- MnP-type platinum silicide, under uniaxial strain of -1% in the [100] direction: GGA-PBEsol longest Pt–neighbour distance in the first coordination sphere 2.905 Å, average lateral strain 0.320 %
- PtNiGeSi (Pm), +3% biaxial strain in the (001) plane: GGA-PBE longest Pt–neighbour distance in the first coordination sphere 3.060 Å, perpendicular strain ε⊥ along the (001) normal -3.124 %
- PtAgCu2 (P2/m, #10), (001) biaxial strain, ε = -1%: GGA-PBEsol longest Pt–neighbour distance in the first coordination sphere 2.748 Å, perpendicular strain ε⊥ along the (001) normal 0.830 %
- PdPtGeSi (Pm), +1% biaxial strain in the (001) plane: GGA-PBEsol longest Pt–neighbour distance in the first coordination sphere 2.963 Å, perpendicular strain ε⊥ along the (001) normal -1.041 %
- IrPtCu9Al (Imm2, #44), (001) biaxial strain, ε = -4.5%: DFT-LDA longest Pt–neighbour distance in the first coordination sphere 2.619 Å, perpendicular strain ε⊥ along the (001) normal 6.596 %
- HfPtS4 (P2/m), +0.8% uniaxial strain along [001]: PBE+D3(BJ) longest Pt–neighbour distance in the first coordination sphere 2.444 Å, average lateral strain -0.187 %
- Pt2SnSi (Pmn21): r²SCAN longest Pt–neighbour distance in the first coordination sphere 2.987 Å
- ordered PtGe0.25Si0.75 (Pm, #6), under uniaxial strain of -0.5% in the [010] direction: GGA-PBEsol longest Pt–neighbour distance in the first coordination sphere 2.992 Å, average lateral strain 0.194 %
- PtPdSi2 (Pmc2_1, #26): GGA-PBEsol longest Pt–neighbour distance in the first coordination sphere 2.896 Å
- PtPdSe4 (P2_1/c, #14), under uniaxial strain of -2% in the [001] direction: rev-vdW-DF2 longest Pt–neighbour distance in the first coordination sphere 2.469 Å, average lateral strain 0.724 %
- Fe9PtSn2 (Cmmm, #65): GGA-PBEsol longest Pt–neighbour distance in the first coordination sphere 2.629 Å
- ordered PtPdGe0.5Si1.5 (Pm, #6), P = 5 GPa: r²SCAN longest Pt–neighbour distance in the first coordination sphere 2.955 Å, relative volume variation -2.764 %